{"compound": "TiSn₂Se₆", "space_group": "C2/m, monoclinic", "system": "2D slab, N = 2 layers", "method": "PBE+D3(BJ)", "WF [eV]": 5.65}
{"compound": "(101)-oriented Mo₂Co surface", "space_group": "I4/mcm, tetragonal", "system": "film thickness 5.5 Å", "method": "DFT (PBEsol)", "WF [eV]": 4.61}
{"compound": "(001)-oriented B20 NiSi surface", "system": "film thickness 8.9 Å", "method": "DFT (PBE)", "WF [eV]": 4.72, "lab value": "NiSi (Pnma): work function 4.84 eV"}
{"compound": "(010)-oriented NbPt₂ surface", "space_group": "Immm, orthorhombic", "system": "film thickness 4.0 Å", "method": "DFT (PBEsol)", "WF [eV]": 5.44}
{"compound": "NbSSe", "space_group": "P6₃mc, hexagonal", "system": "2D slab, N = 2 layers", "method": "r2SCAN meta-GGA", "remark": "doubtful", "WF [eV]": 5.79}
{"compound": "(101̄0)-oriented TaMoN₂ surface", "space_group": "P3̄m1, trigonal", "system": "film thickness 10.0 Å", "method": "DFT (PBE)", "WF [eV]": 4.21}
{"compound": "(001)-oriented CuSe₂ surface", "space_group": "Pa3̄, cubic", "system": "film thickness 9.1 Å", "method": "DFT (PBE)", "WF [eV]": 5.03}
{"compound": "(101̄0)-oriented MoC surface", "space_group": "P6₃/mmc, hexagonal", "system": "film thickness 5.0 Å", "method": "DFT (PBE)", "WF [eV]": 4.63, "lab value": "MoC (phase not stated): work function 3.8 eV"}